Calculated properties

## amorphous SiO2 with 4.1 OH per nm², reaction O-[C3H9Si]* + AlMe3 → O-AlMe2* + [C3H9Si]Me (AlMe3 = trimethylaluminium) at a full inhibitor layer of (dimethylamino)trimethylsilane (bound by SiMe3(NMe2) + H* → SiC3H9* + C2H7N; 2.8 per nm²), 1.45 nm² cell, gas at 10 Pa
transition-state theory on HSE06-D3(BJ)//r2SCAN+rVV10 results
remark: not checked against measurements; one patch of a glass that a learned potential made; the slab has a lower form; with estimated vibrations
log10 of the net rate per site in s⁻¹, ignoring competing reactions (150 °C): -18.6
log10 of the net rate per site in s⁻¹, ignoring competing reactions (250 °C): -15.7
log10 of the net rate per site in s⁻¹, ignoring competing reactions (350 °C): -13.7

## amorphous HfO2 with 6.7 OH per nm², reaction C4H9S* + H* → BuSH at a full inhibitor layer of butanethiol (bound by BuSH + OH* → C4H9S* + H2O; 3.3 per nm²), 1.19 nm² cell
transition-state theory on rev-vdW-DF2//r2SCAN+rVV10 results
remark: r2SCAN+rVV10 missed its lab check on layers' densities and losses; one patch of a glass that a learned potential made
log10 of the net rate per site in s⁻¹, ignoring competing reactions (150 °C): -6.5
log10 of the net rate per site in s⁻¹, ignoring competing reactions (250 °C): -1.8
log10 of the net rate per site in s⁻¹, ignoring competing reactions (350 °C): 1.4
log10 of the net rate per site in s⁻¹, ignoring competing reactions (450 °C): 3.6

## bare Ru(0001), reaction HfCp(NMe2)3 → C11H22HfN3* + H* (by C-H scission; HfCp(NMe2)3 = (cyclopentadienyl)tris(dimethylamido)hafnium) at a full inhibitor layer of trimethoxy(propyl)silane (bound by Si(nPr)(OMe)3 → SiC6H15O3* + ½ H2; 1.9 per nm²), 1.57 nm² cell, gas at 10 Pa
transition-state theory on rev-vdW-DF2//r2SCAN+rVV10 results
remark: not checked against measurements; an unconfirmed saddle; assumes that the H is carried off; the inhibitors move aside, over an unknown barrier; with estimated vibrations
log10 of the net rate per site in s⁻¹, ignoring competing reactions (150 °C): -19.9
log10 of the net rate per site in s⁻¹, ignoring competing reactions (250 °C): -17.5
log10 of the net rate per site in s⁻¹, ignoring competing reactions (350 °C): -15.7

## bare Mo(110), reaction [C4H9O3P]H* + Hf(NMe2)4 → [C4H9O3P]Hf(NMe2)3* + HNMe2 (Hf(NMe2)4 = tetrakis(dimethylamido)hafnium) at a full inhibitor layer of butylphosphonic acid (bound by BuPO3H2 → PC4H10O3* + ½ H2; 5.9 per nm²), less one molecule per cell,, 1.54 nm² cell, gas at 10 Pa
transition-state theory on rev-vdW-DF2//r2SCAN+rVV10 results
remark: not checked against measurements; a structure isn't fully relaxed; from a constrained structure, not a true saddle; the final products' energy is unknown; the reference layer relaxed to a lower form; with estimated vibrations
log10 of the net rate per site in s⁻¹, ignoring competing reactions (150 °C): -49.2
log10 of the net rate per site in s⁻¹, ignoring competing reactions (250 °C): -41.0
log10 of the net rate per site in s⁻¹, ignoring competing reactions (350 °C): -35.4

## clean tungsten (110) surface, reaction SiMe2(nBu)(NMe2) → SiMe2(nBu)* + NMe2* (SiMe2(nBu)(NMe2) = butyl(dimethylamino)dimethylsilane), 1.13 nm² cell, gas at 10 Pa
transition-state theory on rev-vdW-DF2//r2SCAN+rVV10 results
remark: this method missed its lab check on sticking probabilities; a lower path may exist; crowded by its periodic images; the product can fall back, so it assumes a further step that takes 1 s; with estimated vibrations
log10 of the net rate per site in s⁻¹, ignoring competing reactions (150 °C): 3.6
log10 of the net rate per site in s⁻¹, ignoring competing reactions (250 °C): 0.1
log10 of the net rate per site in s⁻¹, ignoring competing reactions (350 °C): -2.7
log10 of the net rate per site in s⁻¹, ignoring competing reactions (450 °C): -4.7

## amorphous Si3N4 with 4.3 NH2 and 4.3 NH per 100 Å² of surface, reaction [C6H5S]* + HfCp(NMe2)3 → NMe2* + [C6H5S]Hf(C5H5)(NMe2)2 (HfCp(NMe2)3 = (cyclopentadienyl)tris(dimethylamido)hafnium) at a full inhibitor layer of benzenethiol (bound by PhSH + NH2* → C6H5S* + NH3; 3.4 per nm²), less one molecule per cell,, 1.16 nm² cell, gas at 10 Pa
transition-state theory on ωB97M-V//r2SCAN+rVV10 results
remark: not checked against measurements; from a constrained structure, not a true saddle; its edge-sharing tetrahedra may be unusually reactive; one patch of a glass that a learned potential made; the final products' energy is unknown; the slab has a lower form; with estimated vibrations
log10 of the net rate per site in s⁻¹, ignoring competing reactions (150 °C): -42.9
log10 of the net rate per site in s⁻¹, ignoring competing reactions (250 °C): -35.8
log10 of the net rate per site in s⁻¹, ignoring competing reactions (350 °C): -30.9

## amorphous Al2O3 surface with an OH density of 7.2 nm⁻², reaction O-[C4H12NSi]* + MoF6 → O-MoF5* + [C4H12NSi]F at a full inhibitor layer of bis(dimethylamino)dimethylsilane (bound by SiMe2(NMe2)2 + H* → SiC4H12N* + C2H7N; 1.8 per nm²), 1.11 nm² cell, gas at 10 Pa
transition-state theory on r2SCAN+rVV10 results
remark: not checked against measurements; an unconfirmed saddle; one patch of a glass that a learned potential made; the slab has a lower form; with estimated vibrations
log10 of the net rate per site in s⁻¹, ignoring competing reactions (250 °C): 1.4
log10 of the net rate per site in s⁻¹, ignoring competing reactions (400 °C): 1.0
log10 of the net rate per site in s⁻¹, ignoring competing reactions (550 °C): 0.7

## clean TiN(100) surface, reaction RuCp2 → C10H9Ru* + H* (by C-H scission, with the H going to the surface's N; RuCp2 = bis(cyclopentadienyl)ruthenium) at a full inhibitor layer of butanethiol (bound by BuSH → C4H9S* + ½ H2; 5.6 per nm²), less one molecule per cell,, 1.78 nm² cell, gas at 10 Pa
transition-state theory on r2SCAN+rVV10 results
remark: not checked against measurements; a higher saddle may lie on the way; an unconfirmed saddle; other bonds change too; the product can fall back, so it assumes a further step that takes 1 s; the reference layer relaxed to a lower form; with estimated vibrations
log10 of the net rate per site in s⁻¹, ignoring competing reactions (150 °C): -39.9
log10 of the net rate per site in s⁻¹, ignoring competing reactions (250 °C): -34.6
log10 of the net rate per site in s⁻¹, ignoring competing reactions (350 °C): -31.0